DFT results

* alpha-NiS (space group P6_3/mmc), (10-10) surface plane, 11.9 Å thick: r2SCAN density of states within about 0.2 eV of the Fermi level 0.661 states/eV per atom
* SrF2 (space group I4/mmm), at a (001) biaxial strain of -2.25%: PBEsol calculated widest gap near the Fermi level 6.947 eV, calculated gap between filled and empty levels 6.947 eV
* beta-SiC, (110) surface plane, H-terminated 13.9 Å slab: PBE+D3 electron affinity 3.38 eV
* GaAl2P2As (space group Imm2): HSE06@PBE calculated band gap 2.21 eV
* Cu3Al (space group P21/m), (010) surface, 4.0 Å film: PBE+D3 work function 4.40 eV
* ScAlN2 (space group P4/mmm): r2SCAN volume 10.0 Å³/atom
* D03 Fe3Si, (110) surface plane, 5.9 Å thick: LDA (remark: doubtful: it includes the strain energy of another functional's geometry) surface energy 2.87 J/m2
* TiTaAl2 (space group Pmmm), (110) surface plane, 4.6 Å thick: r2SCAN work function 4.67 eV